| Compound | Space group | Functional | Cu 3d orbital occupancy per atom | Occupied Cu 3d band center relative to the Fermi level [eV] | Si 3p orbital occupancy per atom | Occupied Si 3p band center relative to the Fermi level [eV] |
|---|---|---|---|---|---|---|
| La2Pd3CuSi4 | P-4m2 | r2SCAN | 9.7 | -3.26 | 2.9 | -3.18 |